DFT-HSE06 run on monoclinic In4Bi intermetallic (#12), (010) facet, 4.7 Å thick film (remark: doubtful: it includes the strain energy of another functional's geometry) finished: surface energy = 0.35 J/m2
DFT-r2SCAN run on orthorhombic Rh3In intermetallic (#59), (100) facet, 4.5 Å thick film finished: surface energy = 1.43 J/m2
DFT-r2SCAN run on NaO3 (Imm2), (010) surface, 10.8 Å film finished: surface energy = 0.61 J/m2
DFT-HSE06 run on cubic tungsten aluminum selenide (W4AlSe8) (#216), (001) facet, 15.2 Å thick film (remark: doubtful: it includes the strain energy of another functional's geometry) finished: surface energy = 0.26 J/m2
PET-OMAD-S (machine-learned potential) run on monoclinic zirconium iridium phosphide (Zr2IrP) (#11), (010) facet, 5.7 Å thick film finished: surface energy = 1.90 J/m2
r2SCAN+rVV10 run on rhombohedral Sc4IrCoNi2 intermetallic (#166), (11-20) facet, 8.9 Å thick film finished: surface energy = 1.85 J/m2
rSCAN run on orthorhombic beryllium zinc telluride (BeZnTe2) (#33), (010) facet, 8.2 Å thick film (remark: doubtful: it includes the strain energy of another functional's geometry) finished: surface energy = 0.32 J/m2
DFT-PBEsol run on MgCo4Sn6 (I-42m), (001) surface, 9.3 Å film finished: surface energy = 1.27 J/m2
DFT-PBEsol run on orthorhombic ScAu3 intermetallic (#59), (001) facet, 5.0 Å thick film finished: surface energy = 1.08 J/m2
DFT-PBEsol run on tetragonal chromium cobalt boride (Cr2CoB2) (#127), (101) facet, 5.2 Å thick film (remark: doubtful) finished: surface energy = 3.98 J/m2
PET-OMat-S (machine-learned potential) run on tetragonal Sc2RuCo intermetallic (#123), (110) facet, 11.1 Å thick film finished: surface energy = 1.69 J/m2
DFT-PBEsol run on tetragonal CaMgAu2 intermetallic (#123), (110) facet, 7.2 Å thick film finished: surface energy = 0.79 J/m2
PET-OMat-S (machine-learned potential) run on tetragonal CrFe2Rh intermetallic (#139), (100) facet, 3.6 Å thick film finished: surface energy = 2.50 J/m2
DFT (LDA) run on monoclinic zirconium titanium carbide (ZrTi5C6) (#12), (010) facet, 13.9 Å thick film (remark: doubtful: it includes the strain energy of another functional's geometry) finished: surface energy = 4.09 J/m2
DFT-PBEsol run on LaSO (Cmce), (110) surface, 8.0 Å film finished: surface energy = 0.97 J/m2
r2SCAN+SOC run on orthorhombic NbPt3 intermetallic (#59), (100) facet, 6.8 Å thick film finished: surface energy = 1.93 J/m2
DFT-PBEsol run on orthorhombic lanthanum iron silicide (LaFeSi2) (#63), (001) facet, 8.0 Å thick film finished: surface energy = 1.70 J/m2
DFT-r2SCAN run on rhombohedral Ti2Ru4PtAl3 intermetallic (#160), (11-20) facet, 6.4 Å thick film finished: surface energy = 2.55 J/m2
DFT-r2SCAN run on monoclinic Ni3In4 intermetallic (#12), (001) facet, 4.9 Å thick film finished: surface energy = 1.03 J/m2
SevenNet-0 (machine-learned potential) run on tetragonal Co4NiAl5 intermetallic (#123), (110) facet, 8.0 Å thick film finished: surface energy = 1.82 J/m2
DFT-PBEsol run on CoAg3Cu2 (P3m1), (11-20) surface, 5.4 Å film finished: surface energy = 1.33 J/m2
EAM (force field) run on monoclinic Ag2Al intermetallic (#8), (010) facet, 5.8 Å thick film finished: surface energy = 1.11 J/m2
DFT-r2SCAN run on orthorhombic hafnium iron phosphide (HfFeP) (#62), (100) facet, 9.3 Å thick film finished: surface energy = 2.50 J/m2
DFT-r2SCAN run on monoclinic MoK2O2S2(001) (#15), 8.2 Å thick film finished: surface energy = 0.17 J/m2